Computed values

| formula | space group | theory | result |
|---|---|---|---|
| Li2Mg2PdCuSn2 | P-4m2 | r²SCAN | interband ε2 (3 eV) 28; interband ε2 (5 eV) 5.8 |
| tetragonal Zr3Rh2Cu | P4/mmm | r²SCAN | interband ε2 (0.5 eV) 97; interband ε2 (0.75 eV) 63; interband ε2 (1 eV) 48; interband ε2 (1.25 eV) 37; interband ε2 (1.5 eV) 19; interband ε2 (2 eV) 13 |
| Ta5Nb6Pd | Immm | r²SCAN | interband ε2 (3 eV) 16; interband ε2 (5 eV) 16 |
| SrNiPtGa2 | P4/nmm | r²SCAN | interband ε2 (0.5 eV) 63; interband ε2 (0.75 eV) 48; interband ε2 (1 eV) 35; interband ε2 (1.25 eV) 27; interband ε2 (1.5 eV) 25; interband ε2 (2 eV) 14 |
| orthorhombic TaNiS5 | Cmcm | r2SCAN+rVV10 | interband ε2 (3 eV) 6.7; interband ε2 (5 eV) 8.3 |
| hexagonal La2Zn3Al6 | P-62m | r²SCAN | interband ε2 (3 eV) 19; interband ε2 (5 eV) 6.6 |
| orthorhombic TmAu3 | Pmmn | r²SCAN | interband ε2 (3 eV) 7.4; interband ε2 (5 eV) 7.0 |
| Ag5Zn3 | P4/mmm | r²SCAN | interband ε2 (0.5 eV) 52; interband ε2 (0.75 eV) 17; interband ε2 (1 eV) 10; interband ε2 (1.25 eV) 4.4; interband ε2 (1.5 eV) 2.3; interband ε2 (2 eV) 1.8 |
| tetragonal Sr2Au4GaAl3 | P-4m2 | r²SCAN | interband ε2 (0.5 eV) 94; interband ε2 (0.75 eV) 63; interband ε2 (1 eV) 39; interband ε2 (1.25 eV) 31; interband ε2 (1.5 eV) 24; interband ε2 (2 eV) 18 |
| hexagonal Ti5Sn3Si | P63/mcm | r²SCAN | interband ε2 (0.5 eV) 47; interband ε2 (0.75 eV) 31; interband ε2 (1 eV) 25; interband ε2 (1.25 eV) 29; interband ε2 (1.5 eV) 26; interband ε2 (2 eV) 18 |
| hexagonal Y2Fe3Al | P63/mmc | r²SCAN | interband ε2 (0.5 eV) 42; interband ε2 (0.75 eV) 45; interband ε2 (1 eV) 39; interband ε2 (1.25 eV) 36; interband ε2 (1.5 eV) 32; interband ε2 (2 eV) 21 |
| tetragonal Ca4LaAg5 | P4/mmm | r²SCAN | interband ε2 (3 eV) 4.8; interband ε2 (5 eV) 3.4 |
| trigonal AmAgZnP2 | P3m1 | r²SCAN | interband ε2 (0.5 eV) 15; interband ε2 (0.75 eV) 8.0; interband ε2 (1 eV) 3.8; interband ε2 (1.25 eV) 6.5; interband ε2 (1.5 eV) 7.7; interband ε2 (2 eV) 6.4 |
| ZrAl | Pbcm | r²SCAN | interband ε2 (0.5 eV) 68; interband ε2 (0.75 eV) 47; interband ε2 (1 eV) 40; interband ε2 (1.25 eV) 32; interband ε2 (1.5 eV) 28; interband ε2 (2 eV) 20 |
| orthorhombic Co3Pt | Cmmm | r²SCAN | interband ε2 (0.5 eV) 100; interband ε2 (0.75 eV) 50; interband ε2 (1 eV) 37; interband ε2 (1.25 eV) 33; interband ε2 (1.5 eV) 26; interband ε2 (2 eV) 22 |
| Pd5Cu4Ag | P4/mmm | r²SCAN | interband ε2 (3 eV) 10; interband ε2 (5 eV) 5.4 |
| rhombohedral Sc4Pd2CuIn | R-3m | r²SCAN | interband ε2 (3 eV) 7.8; interband ε2 (5 eV) 11 |
| tetragonal Rh9IrZn2 | P4/mmm | r²SCAN | interband ε2 (0.5 eV) 198; interband ε2 (0.75 eV) 118; interband ε2 (1 eV) 82; interband ε2 (1.25 eV) 71; interband ε2 (1.5 eV) 51; interband ε2 (2 eV) 29 |
| hexagonal La3ZnGa3Ge2 | P-62m | r²SCAN | interband ε2 (3 eV) 18; interband ε2 (5 eV) 6.0 |
| trigonal Ba3InSn8 | P3m1 | r²SCAN | interband ε2 (3 eV) 11; interband ε2 (5 eV) 3.8 |
| orthorhombic Sc2Pt4Si3 | Cmce | r²SCAN | interband ε2 (0.5 eV) 68; interband ε2 (0.75 eV) 31; interband ε2 (1 eV) 27; interband ε2 (1.25 eV) 29; interband ε2 (1.5 eV) 25; interband ε2 (2 eV) 16 |
| monoclinic La3Rh2Zn4 | C2/m | r²SCAN | interband ε2 (0.5 eV) 97; interband ε2 (0.75 eV) 64; interband ε2 (1 eV) 35; interband ε2 (1.25 eV) 28; interband ε2 (1.5 eV) 22; interband ε2 (2 eV) 14 |
| hexagonal LaZrGe3 | P63/mmc | r²SCAN | interband ε2 (0.5 eV) 29; interband ε2 (0.75 eV) 19; interband ε2 (1 eV) 23; interband ε2 (1.25 eV) 33; interband ε2 (1.5 eV) 25; interband ε2 (2 eV) 22 |
| orthorhombic Nb14WGe | Cmmm | r²SCAN | interband ε2 (0.5 eV) 138; interband ε2 (0.75 eV) 71; interband ε2 (1 eV) 46; interband ε2 (1.25 eV) 34; interband ε2 (1.5 eV) 29; interband ε2 (2 eV) 23 |
| Sr2Cu4AuSb3 | P-4m2 | r²SCAN | interband ε2 (0.5 eV) 27; interband ε2 (0.75 eV) 16; interband ε2 (1 eV) 19; interband ε2 (1.25 eV) 19; interband ε2 (1.5 eV) 15; interband ε2 (2 eV) 15 |
| tetragonal Ni6ZnAl | P4/mmm | r²SCAN | interband ε2 (3 eV) 9.3; interband ε2 (5 eV) 7.4 |
| tetragonal Hf2CuAg3 | P4mm | r²SCAN | interband ε2 (3 eV) 11; interband ε2 (5 eV) 10 |
| Mg5ZnGa2 | P63/mmc | r²SCAN | interband ε2 (0.5 eV) 34; interband ε2 (0.75 eV) 21; interband ε2 (1 eV) 45; interband ε2 (1.25 eV) 42; interband ε2 (1.5 eV) 29; interband ε2 (2 eV) 57 |
| SrPt2Zn | R-3m | r²SCAN | interband ε2 (3 eV) 11; interband ε2 (5 eV) 5.1 |
| monoclinic Sc4CN | P2/m | r²SCAN | interband ε2 (0.5 eV) 7.3; interband ε2 (0.75 eV) 14; interband ε2 (1 eV) 24; interband ε2 (1.25 eV) 13; interband ε2 (1.5 eV) 13; interband ε2 (2 eV) 4.6 |
| MnAl3 | I4/mmm | r²SCAN | interband ε2 (3 eV) 20; interband ε2 (5 eV) 11 |
| orthorhombic NbReSi | Ima2 | r²SCAN | interband ε2 (3 eV) 25; interband ε2 (5 eV) 12 |